We ran r²SCAN+U on LiNbO3-type FeScO3 and found that its formation energy is -2.79 eV/atom.
When Pb(BF4)F (Cm) is calculated with DFT (r2SCAN), the calculated min. direct gap is 5.65 eV.
When Cs2LiScI6 (#164) is calculated with r²SCAN+rVV10, the crystal density is 4.51 g/cm^3, the decomposition energy (negative if stable) is -13 meV/atom and the cohesion energy is 3.22 eV/atom.
We ran r²SCAN+rVV10 with independent particles and G0W0's gap on MgZrBr4Cl2 (#5) and found that its independent-particle electronic dielectric constant is 3.39, its Abbe number (νd) is 31.2, its spread of the absorption onset energy E_onset between polarisations is 0.24 eV and its theoretical maximum solar cell efficiency for a film 500 nm thick is 0.0 %.
We ran r²SCAN+rVV10 on Nb3O2Cl5 (Pnnm) and found that its net spin moment is 0.00 μB/atom.
When NaAlSe2 (#140) is calculated with hybrid DFT (HSE06), the calculated band gap Eg is 3.22 eV.
When ilmenite-type magnesium metasilicate is calculated with a calculation of effective masses (r²SCAN on HSE06's structure, without spin-orbit coupling), the smallest principal effective mass of holes is 2.42 mₑ, the hole effective mass in the heaviest direction is 6.36 mₑ, the splitting between the top two valence bands at the VBM is 0.15 eV, the minimum interband spacing to the next-higher band over near-edge electron states is 3.44 eV and the minimum splitting between the top two valence bands near the VBM is 0.01 eV.
We ran DFT (r2SCAN) on NaY(CN2)2 (#166) and found that its net spin moment is 0.00 μB/atom.
When α-phosphorus(V) nitride (#15) is calculated with hybrid DFT (HSE06), the calculated min. direct gap is 5.35 eV, the crystal density is 2.75 g/cm^3 and the decomposition energy (negative if stable) is -198 meV/atom. In experiments on P3N5 (phase not stated), the density is 2.77 g/cm³ (crystal or theoretical maximum density).
We ran DFT (r2SCAN) on Y3Zr2In3 (#193) and found that its maximum local magnetic moment is 0.61 Bohr magnetons, its magnetic polarization J is 0.19 T, its absolute value of the spin polarization at EF is 7 % and its energy by which FM order is favored over the best competing order is 15.5 meV per magnetic atom.
When Ti2Mn3PtC (#123) is calculated with r²SCAN, from the Fermi surface, the direction-averaged plasma frequency is 4.12 eV.
When BaSbSe2I (#19) is calculated with r²SCAN+rVV10, the net spin moment is 0.00 μB/atom.
We ran r²SCAN+rVV10 on aurous chloride (#67) and found that its formation energy is -0.30 eV/atom. In the lab, AuCl (I41/amd) shows a formation enthalpy of -35.15 kJ/mol (298.15 K).
We ran r²SCAN+rVV10 on Sc2ReC2 (#12) and found that its majority-minus-minority spin polarisation of the current is 0.0 %, its rms electron velocity at the Fermi level is 2.86 10⁵ m/s, its smallest unscreened plasma frequency for any polarisation direction is 2.20 eV, its ρλ product is 25.4 10⁻¹⁶ Ω m², its resistivity–mean free path product along the most favorable axis is 22.4 10⁻¹⁶ Ω m² and its highest ρλ among the transport axes is 30.7 10⁻¹⁶ Ω m².
We ran DFT (r2SCAN) on LiNi2Ge2 (#164) and found that its electrical resistivity due to phonon scattering at 300 K in the direction of highest conductivity, calculated with r²SCAN is 9.29 uOhm cm, its resistivity ratio of the least conductive to the most conductive direction at the r2SCAN level is 1.16, its phonon contribution to the electrical resistivity at 77 K (Ziman formula) is 1.44 uOhm cm, its r2SCAN phonon-limited TCR at 300 K is 0.371 % per K, its τ_Drude (300 K, r2SCAN) is 18.3 fs and its Drude plasma frequency calculated with r2SCAN is 5.11 eV.
When SmBiV2O8 (I4132) is calculated with DFT (r2SCAN), the formation energy is -2.58 eV/atom.
We ran DFT (r2SCAN) on AlSiCN (#156) and found that its formation energy is -0.93 eV/atom.
When Zr2NCl2 (#166) is calculated with rev-vdW-DF2, the volume per atom is 17.9 A^3/atom.
When Au2TlBi (#38) is calculated with DFT (r2SCAN), the net spin moment is 0.00 μB/atom.
We ran DFT (r2SCAN) on Na2Al2O(BO3)2 (#149) and found that its crystal density is 2.52 g/cm^3, its decomposition energy (negative if stable) is 12 meV/atom and its cohesion energy is 5.97 eV/atom. Experimentally, Na2Al2O(BO3)2 (trigonal, P-31c) has a density of 2.532 g/cm³ (powder, calculated from X-ray cell, X-ray Rietveld refinement).
When NaPbSCl (#123) is calculated with r²SCAN, of the electrons alone, at long wavelengths, the RI is 2.779 and the refractive index anisotropy (Δn) is 0.905.
We ran the Bethe-Salpeter equation (on r²SCAN's bands) on MgTeO4 (#13) and found that its S1 exciton binding energy (BSE) is 0.544 eV and its E(S1) − E(T1) is 283.4 meV.
When BaNi2P2 (#139) (wavelength: 633, thickness: 10) is calculated with DFT-PBEsol, the CIE 1976 colour parameter b* is 0.00, the C* (CIE L*C*h) is 1, the total solar absorptance of a smooth, flat surface is 45 %, the visible light transmittance of a film 10 nm thick is 49 %, the width of the photon-energy range with indefinite permittivity is 0.00 eV and the difference in reflectivity between polarization directions at a wavelength of 633 nm is 13 points.
When NaTbW2O8 (P2) is calculated with DFT (r2SCAN), the formation energy is -2.73 eV/atom.
We ran DFT (r2SCAN) on Ba8CdTe3O18 (#14) and found that its formation energy is -2.38 eV/atom.
When Li2SiP2 (#9) is calculated with r²SCAN+rVV10, the pressure dependence of the mean index of refraction d⟨n⟩/dP is 10.20 10⁻³ per GPa, the highest photoelastic stress coefficient is 27.62 per TPa, the maximum acousto-optic figure of merit M2 for longitudinal waves is 9.93 10⁻¹⁵ s³/kg and the highest value of the Brillouin figure n⁷p²/(ρv) is 810 10⁻⁹ m² s/kg.
When indium tribromide (#12) is calculated with r²SCAN+rVV10, the main component Vzz of the bromine EFG tensor is -28.49 10²¹ V/m², the EFG asymmetry parameter η at Br is 0.34, the ν_NQR(⁷⁹Br) is 108.3 MHz and the quadrupole coupling constant (QCC) of bromine-79 is 212.7 MHz.
When LaAu4 (I4/mmm) is calculated with DFT (r2SCAN), the volume per atom is 21.7 A^3/atom.
When calcium nitride fluoride (#166) is calculated with r²SCAN+rVV10, the formation energy is -2.31 eV/atom.
When Tc3Sb7 (#229) is calculated with DFT (r2SCAN), the crystal density is 8.88 g/cm^3, the decomposition energy (negative if stable) is -49 meV/atom, the cohesion energy is 3.76 eV/atom and the density of states at the Fermi level is 0.55 per eV per atom.
We ran r²SCAN+rVV10 on CuHgSI (#33) and found that its net spin moment is 0.00 μB/atom.
When NaI3Br3 (#2) is calculated with at 0 K, the Pockels tensor, the largest component of the clamped Pockels tensor is 0.00 pm/V, the maximum ratio of clamped n³r to the dielectric constant in the field direction is 0.00 pm/V and the constant-strain EO figure of merit n³r in the most favorable direction is 0.0 pm/V.